Within r2SCAN+rVV10, the (0001) facet of GaGeTe (gallium germanium telluride) (R-3m) (Te termination above Ga) is found to have a surface energy of 0.13 J/m2.